1. ScAuZnAl (F-43m): GGA-PBEsol (remark: doubtful: two programs disagree under PBEsol) electron-phonon coupling constant λ 0.506
2. RuCu2Ag (F-43m): LDA (VWN) density of states within about 0.2 eV of the Fermi level 1.285 states/eV per atom, mean Fermi velocity 1.409 10⁵ m/s, spin polarisation near the Fermi level -68.01 %, largest spin moment on one atom 0.955 μB
3. AlCoB (P4/nmm): GGA-PBEsol volume 10.1 Å³/atom
4. Sc2CuAuC (P4/mmm), at 4 GPa: r2SCAN+rVV10 density of states within about 0.2 eV of the Fermi level 0.486 states/eV per atom
5. CsCd2GaSe4 (I-42m): r2SCAN+D3(BJ)-ATM (remark: doubtful) mean electronic relative permittivity 7.013, long-wavelength refractive index (mean over directions) 2.648
6. chalcopyrite copper aluminium diselenide: evGW0@r2SCAN calculated band gap 2.04 eV; vs experiment: band gap 2.67 eV (chalcopyrite)
7. SnSiO4 (P2/c): GGA-PBEsol shear modulus (Hill average) 123.5 GPa, Young's modulus (Hill average) 315.6 GPa, Poisson's ratio (Hill average) 0.278, longitudinal speed of sound in a polycrystal 8.174 km/s, transverse speed of sound in a polycrystal 4.532 km/s
8. Ti3InN (Cmmm): HSE calculated band gap 0.00 eV
9. Ag4SnSb (P4/mmm): r2SCAN+SOC energy of formation 0.11 eV/atom
10. Au2Al2STeSe2 (C2): r²SCAN volume 24.7 Å³/atom
11. Cu3Ni3Sn2 (Fmmm): PET-OMat-S (machine-learned potential) (remark: without LO-TO splitting) top optical phonon 240 cm-1
12. CaRhAl5 (P4/mmm): HSE (remark: without LO-TO splitting) top optical phonon 349 cm-1